First-principles data

ZrAgF6 [Fm-3m] was studied in PET-MAD-S 1.6 (machine-learned potential) (remark: without LO-TO splitting), where its highest-frequency Γ mode without LO–TO splitting equals 628 1/cm.
Sn3Ge2Pb7 [P3m1, no. 156] was studied in r²SCAN, where its electronic density of states near the Fermi level (within about 0.4 eV) equals 0.218 states/eV per atom.
Within PBEsol+SOC, NiS2 [Pnnm, no. 58] is found to have an electronic density of states near the Fermi level (within about 0.2 eV) of 0.764 states/eV per atom.
Within HSE06, CdIn2SiO6 [R3] (R3 order with 62% unlike pairs) is found to have a calculated bandgap energy of 3.00 eV.